Calculated properties

(110) ordered Sn0.5Si0.5O2 surface (space group C2221, #20), 15.3 Å thick film by LDA (remark: doubtful: it includes the strain energy of another functional's geometry) -> surface energy per unit area 0.65 J/m2
(100) ordered Ga0.5Al0.5 surface (space group Aem2, #39), 9.1 Å thick film by PBEsol (remark: doubtful) -> mean density of states in a window of roughly ±0.2 eV centred on E_F 0.229 states/eV per atom
L12 AlCu3 (space group Pm-3m), (111) surface, 8.5 Å film by PBE -> average nearest-neighbor distance ⟨d_NN⟩ 2.588 Å, vertical distance between the film's topmost and bottommost nuclei 6.569 Å, shortest interatomic distance 2.582 Å
MnFeTe2 (space group P-3m1) by MACE-MPA-0 (machine-learned potential) -> single-crystal elastic constant C44 38.38 GPa